* SrCaSeS3 (Aem2): GGA-PBEsol formation energy -1.4 eV per atom